Simulation summary

BiInTe3 (P21/m, no. 11), nanosheet, 2-layer slab by r2SCAN-L -> calculated smallest direct gap 0.755 eV
Sn2Ge3SeTe4(100) surface (Imm2, no. 44), film 8.4 angstroms in thickness by HSE12s -> calculated smallest direct gap 0.604 eV
dibismuth triselenide (Bi2Se3) (P21/m, no. 11), (100) slab, film 7.2 angstroms in thickness by optB86b-vdW -> calculated smallest direct gap 1.178 eV; vs observed: bulk Bi2Se3 (tetradymite, R-3m): band gap 0.27 eV (298 K)
Ge2Si3(110) surface (C2/c, no. 15), 9.3 Å thick hydrogen-passivated film by MS-PBEl -> calculated smallest direct gap 2.433 eV
Mg2Cd2HgS5 (Cm), (010) surface, 6.1 Å film by HSE06 -> calculated smallest direct gap 3.053 eV
AgAlO2 (I-42d), (110) surface, 8.7 Å film by HISS -> calculated smallest direct gap 3.413 eV
Ga3AlN2As2(010) surface (Cm, no. 8), film 5.3 angstroms in thickness by PBEsol -> calculated smallest direct gap 0.855 eV
ZnAlPS(11-20) surface (R3m, no. 160), film 17.2 angstroms in thickness by HSE06 -> calculated smallest direct gap 2.963 eV
Pb2CdSe3(10-10) surface (P-3m1, no. 164), film 7.3 angstroms in thickness by HSE12 -> calculated smallest direct gap 1.704 eV
TlGeSbBr6 (P312, no. 149) by r2SCAN+SOC -> calculated smallest direct gap 2.296 eV
TlSbO4(010) surface (Cmmm, no. 65), film 10.8 angstroms in thickness by GW (G0W0@r2SCAN) -> calculated smallest direct gap 1.972 eV
Ge3O4(010) surface (Pbam, no. 55), film 16.7 angstroms in thickness by HSE06 -> calculated smallest direct gap 2.600 eV
palladium(II) selenite (PdSeO3) (C2/m, no. 12), nanosheet, 3-layer slab by HISS -> calculated smallest direct gap 3.325 eV, directionally averaged hole effective mass (harmonic mean) 2.101 mₑ
FrPbBi(100) surface (Imm2, no. 44), film 10.3 angstroms in thickness by PBEsol -> calculated smallest direct gap 0.495 eV
LaHS2 (P21/m, no. 11) by HSEsol -> calculated smallest direct gap 3.158 eV
GaB3N3P (P3m1) by HSE12s -> calculated smallest direct gap 1.704 eV
In4GaAsSb4 (I-4m2), (100) surface, 4.5 Å film by HSE06 -> calculated smallest direct gap 1.400 eV
aluminium tetraoxycarbide (Al4CO4) (Cmc21, no. 36) by HSE06@PBE -> calculated smallest direct gap 5.292 eV
In4NP2As(010) surface (Cm, no. 8), film 8.0 angstroms in thickness by HSE06 -> calculated smallest direct gap 1.480 eV
Sn3GeS4Se4 (Pm, no. 6), nanosheet, 1 layer thick by HSE06+D3 -> calculated smallest direct gap 1.339 eV
Al5P2Sb3(100) surface (I-4m2, no. 119), film 6.2 angstroms in thickness by r2SCAN (remark: doubtful: the gap is so narrow that the bands may be crossed or inverted) -> calculated smallest direct gap 0.540 eV
YScN2(010) surface (C2/m, no. 12), film 5.0 angstroms in thickness by HSE03 -> calculated smallest direct gap 0.460 eV
Ga2AlP3(010) surface (Cc, no. 9), film 5.8 angstroms in thickness by HSE06 -> calculated smallest direct gap 1.264 eV
Li4SSe(101) surface (P4/mmm, no. 123), film 16.7 angstroms in thickness by PBEsol -> calculated smallest direct gap 3.128 eV